First-principles data

hybrid DFT (HSE06) predicts that Fe8Si3O16 [Pm] has a calculated band gap of 1.1 eV.
hybrid DFT (HSE06) gives tetragonal CuZnPS₄ [I4̄] a calculated band gap of 3.2 eV.
hybrid DFT (HSE06) predicts that rhombohedral Sr₄CaO₅ [R3̄m] has a calculated band gap of 4.8 eV.
GW (G0W0 from r2SCAN) gives cubic RaBaHf₂O₆ [Fm3̄m] (start: r²SCAN) a calculated band gap of 5.7 eV.
hybrid DFT (HSE06) gives rhombohedral Cs₃RbO₂ [R3̄m] a calculated band gap of 1.7 eV.
DFT (PBE) gives cubic VZn [Pm3̄m] a calculated band gap of 0.0 eV.
GW (G0W0 from r2SCAN) predicts that monoclinic KCl₃ (potassium trichloride) [P2/m] (start: r²SCAN) has a calculated band gap of 4.4 eV.
hybrid DFT (HSE06) gives LuHO [F-43m] a calculated band gap of 5.0 eV.
DFT (PBE) predicts that quartz-type BPO4 [P3221] has a calculated band gap of 7.0 eV.
DD-RSH-CAM with spin-orbit coupling predicts that cubic MgSe (magnesium selenide) [P4₃32] has a calculated band gap of 4.2 eV. As measured, MgSe (zincblende, F-43m) has a band gap of 4.0 eV.
r2SCAN+rVV10 predicts that orthorhombic BaSrCl₄ [Pmn2₁] has a calculated band gap of 5.6 eV.
DFT (r2SCAN) gives orthorhombic Cu₂Mn₂GeTe₄ [Fmm2] a calculated band gap of 0.7 eV.